Simulation summary

When the gas-phase electron-impact dissociative ionization e + SnF4(NH3) → SnF4⁺ + NH3 + 2e is calculated with B2GP-PLYP-D3(BJ)//ωB97X-D3(BJ) (remark: not checked against measurements), the minimum energy thermochemically required for the reaction at 0 K is 15.42 eV.

When the reaction N-H* + Hf(MeCp)2Me(OMe) → N-Hf(MeCp)2Me* + MeOH (Hf(MeCp)2Me(OMe) = methoxo(methyl)bis(methylcyclopentadienyl)hafnium) at a full inhibitor layer of acetic acid (bound by AcOH + NH2* → C2H3O2* + NH3; 4.3 per nm²) on amorphous Si3N4 with 4.3 NH2 and 4.3 NH per nm² (1.16 nm² cell, gas at 10 Pa) is calculated with transition-state theory on HSE06-D3(BJ)//r2SCAN+rVV10 (remark: not checked against measurements; a spectator ligand has slipped on or left its metal; its edge-sharing tetrahedra may be unusually reactive; one patch of a glass that a learned potential made; the slab has a lower form; with estimated vibrations), the log10 of the site-normalised net rate (s⁻¹) at 150 °C, parallel reactions not considered is -24.7, the log10 of the site-normalised net rate (s⁻¹) at 250 °C, parallel reactions not considered is -21.0 and the log10 of the site-normalised net rate (s⁻¹) at 350 °C, parallel reactions not considered is -18.4.

When the point defect As_Ge in rutile GeO2 (using elemental reference phases for the atomic chemical potentials) is calculated with rev-vdW-DF2 with HSE06 band edges (remark: not checked against measurements), the formation energy with the Fermi level at midgap is 1.35 eV and the most stable charge state with the Fermi level at midgap is 1 e.

When Si in place of one N atom in the top plane of the N-terminated ε-TaN(10-11) surface (optimized geometry has Si off its nominal site) is calculated with RPBE on rescaled rev-vdW-DF2 geometries (remark: the same calculation in rev-vdW-DF2 missed its lab check on pure metals; metastable, as the impurity lies lower away from the site), the substitution energy (Si taken from solid Si, N returned to gaseous NH3 minus 3/2 H2) is 1.40 eV and the energy of the impurity at this site relative to the same kind of site 4.8 Å deep (negative means more stable here) is -3.52 eV.

We ran HSE06 on r2SCAN geometries on a Ga atom (bonded to 5 O; 3.74 Å from the defect) at interstitial H (charge -1; as H on metal; nearest metals Ga at 1.6 Å, Ga at 2.0 Å, Ga at 2.8 Å, In at 3.2 Å and In at 3.2 Å) in amorphous In-Ga-O with In:Ga = 1:1 (remark: such values missed their lab check; a learned potential made the glass; usually not the lowest form at this charge) and found that its NQCC C_Q for Ga-71 is 19.5 MHz.

When Be-doped rock-salt MgO (4 Be replacing Mg in 16 formula units) (single SQS, (001) film under -2% biaxial strain, space group P1) is calculated with DFT-PBEsol (remark: not checked against measurements), the total-energy difference (strained minus stress-free cell) is 11.9 meV per formula unit and the mean in-plane stress σ∥ (tension positive) is -5.4 GPa.

We ran DFT (r2SCAN) on interstitial S at the asymmetric 52.2° grain boundary (3 -4 0)/(2 -11 10) (Σ75) in bcc Mo (site ranked 13 of 93 from the most stable by a learned potential, 0.67 solute atoms per nm²) (remark: not checked against measurements) and found that its ΔE_seg (reference: solute at its most stable site in bulk Mo, negative = favourable) is -2.04 eV.

When the As_Si-H_i complex in α-quartz SiO2 (total magnetic moment 1 μB for q = -1 and 0 μB for q = -2, metastable configuration at q = -1) is calculated with hybrid DFT (HSE06) (remark: one charge is never the lowest (negative U); the pair isn't bound at some charges), the ε(−1/−2) − Ev is 6.34 eV and the Ec − ε(−1/−2) is 1.48 eV.

We ran r2SCAN+rVV10//rev-vdW-DF2 on F atom transfer from adsorbed AlClF to the Al-terminated Al3Ti(110) surface, leaving AlCl* (remark: the same calculation in rev-vdW-DF2 missed its lab check) and found that its intrinsic activation energy of the surface step, from the adsorbed reactant is 0.67 eV.

We ran RPBE//rev-vdW-DF2 on the reaction Ni(acac)2* → Ni(acac)* + acac* on Si-terminated NiSi2(111) (acac: acetylacetonate) (remark: this method puts whole depositions too far uphill) and found that its energy of reaction with all species adsorbed separately is -1.58 eV.

When the gas-phase dissociation AlPhCl → AlCl + Ph is calculated with ωB97M-V//ωB97X-D3(BJ) (remark: not checked against measurements), the energy required to break the bond at T = 0 K is 1.74 eV.

We ran LAK on r2SCAN geometries on an O atom (bonded to 3 In and 1 Zn; 3.13 Å from the defect) at an O vacancy holding two H (charge 0; as two H on metals; the missing O was bonded to 4 In; nearest metals In at 2.1 Å, In at 2.2 Å, In at 2.2 Å, In at 2.3 Å and Zn at 3.5 Å) in amorphous In-Zn-O with In:Zn = 1:1 (remark: such values missed their lab check; a learned potential made the glass) and found that its electric quadrupole coupling constant C_Q of the O-17 nucleus is -3.57 MHz.